Simulation summary

formula & symmetry & case & method & remark & result \\
\hline
dissociative attachment process e + FeH(CO)2 → H + Fe(CO)2⁻ in the gas phase & - & - & PBE0-D3(BJ)//ωB97X-D3(BJ) & not checked against measurements; a ground state's spin is unsure & thermochemical threshold at 0 K 1.36 eV \\
clean Cu(111) compared with amorphous HfO2 with an OH density of 6.7 nm⁻² & - & initial uptake of tetrakis(tert-butoxo)hafnium after the inhibitor butanethiol (100 Pa; a full layer wherever it stays), gas-phase precursor at a pressure of 10 Pa & transition-state theory on optB88-vdW//r2SCAN+rVV10 (no better than guessing on published processes) & r2SCAN+rVV10 missed its lab check on sticking probabilities; first steps on ideal surfaces, not a film's selectivity; one patch of a glass that a learned potential made; the limits are for a further step that takes 1 s or no time; this approach missed its lab check on selectivity; uptake on Cu(111) is rough; uptake on HfO2 is rough & lower bound on log10(r_uptake on Cu(111) / r_uptake on HfO2) at 150 °C -45.3; lower bound on log10(r_uptake on Cu(111) / r_uptake on HfO2) at 250 °C -25.5; upper bound for the uptake rate on Cu(111) relative to that on HfO2, as log10, at 150 °C -9.7; upper bound for the uptake rate on Cu(111) relative to that on HfO2, as log10, at 250 °C -7.3 \\
surface reaction CHC_ads → CH_ads + C_ads over Ir(211) & - & - & rev-vdW-DF2 & not checked against measurements & reaction energy E_rxn, non-interacting separate adsorbates 0.23 eV \\
Si & - & Cd_i, spin-polarized, total moment 1 μB at charge state +1 and 0 μB at charge state 0, not the lowest-energy structure but a metastable one at charge state +1 & HSE06 & one charge is never the lowest (negative U); such values missed their lab check & Franck–Condon relaxation energy in charge state +1 after a vertical transition from charge state 0 0.16 eV; Franck–Condon relaxation energy in charge state 0 after a vertical transition from charge state +1 0.55 eV \\
the reaction CHCHO* → C2H2* + O* on Ni(111) & - & - & optB88-vdW//rev-vdW-DF2 & the same calculation in rev-vdW-DF2 missed its lab check & forward barrier Ea,fwd, referenced to the adsorbed reactant 1.03 eV \\
formation of the CF3CHOH⁺/H⁻ ion pair in electron collisions with free CF3CH2OH molecules & - & parent molecule: 2,2,2-trifluoroethanol & r2SCAN-D4//ωB97X-D3(BJ) & not checked against measurements & thermochemical threshold at 0 K 11.50 eV \\
Ru(0001) (clean surface) & - & reaction [C2H2N3]H* + Ru(EtCp)2 → [C2H2N3]Ru(EtCp)* + EtCpH (Ru(EtCp)2 = bis(ethylcyclopentadienyl)ruthenium) at a full inhibitor layer of 1,2,4-triazole (bound by triazole → C2H3N3*; 3.8 per nm²), 1.57 nm² supercell & r2SCAN+rVV10 & not checked against measurements & apparent activation energy relative to the separated reactants 1.88 eV; energy barrier with respect to the adsorbed state 2.77 eV; reaction energy to the adsorbed products, relative to the separated reactants 1.71 eV; overall energy change of reaction from isolated reactants to isolated products 3.10 eV \\
Cl* + Si2H6* → HCl* + SiH3SiH2* on Si-terminated tetragonal MoSi2(112) & - & - & optB88-vdW//rev-vdW-DF2 & the same calculation in rev-vdW-DF2 missed its lab check & activation barrier with respect to the separately adsorbed reactants 1.51 eV \\
AuAl2 & Fm-3m & Au_i & r2SCAN & - & defect relaxation volume (192-site supercell) 11.1 Å³; minimum interatomic distance between the defect atom and Al 2.73 Å; Bader charge on the Au point-defect atom -1.50 e \\
amorphous oxide of In and Zn in the atomic ratio 1:3 & - & Zn atom (bonded to 4 O; 2.38 Å from the defect) at interstitial H (charge -1; as a hydroxyl; nearest metals Zn at 2.2 Å, Zn at 2.4 Å, Zn at 2.4 Å, Zn at 2.4 Å and Zn at 2.4 Å) & LAK on r2SCAN geometries & such values missed their lab check; a learned potential made the glass; it may ionize in a larger cell; metals trap two of the electrons, and in HSE06 such forms are almost never as stable as charge +1 & C_Q (e²qQ/h) of ⁶⁷Zn -19.1 MHz \\
am-InGaZnO4 & - & O atom (bonded to 2 Ga and 1 Zn; 3.92 Å from the defect) at an O vacancy (charge +2; the missing O was bonded to 2 In and 1 Ga; nearest metals In at 2.3 Å, Ga at 2.9 Å, In at 3.0 Å, Ga at 3.7 Å and Ga at 3.8 Å) & r2SCAN & not checked against measurements; a learned potential made the glass; without the cell's charged background, about 0.2 eV higher per unit of positive charge; with the core hole its sign may differ & initial-state contribution to the O 1s binding energy shift from the average over O atoms in the defect-free film -0.16 eV; ΔEB(O 1s, initial state) with respect to the same site in the defect-free cell 0.07 eV \\
aqueous reaction H2O2 + H12Si6 (SMILES [SiH2]1[SiH2][SiH2][SiH2][SiH2][SiH2]1) → H2O + H12OSi6 (SMILES O1[SiH2][SiH2][SiH2][SiH2][SiH2][SiH2]1) & - & non-ionized species at 1 mol·L⁻¹ in pure water, solvent not modeled explicitly & DLPNO-CCSD(T)/CBS//B3LYP-D4 plus ωB97M-V/SMD solvation & checked against only a few measurements & change in Gibbs energy on reaction at 25 °C -483.4 kJ mol⁻¹ \\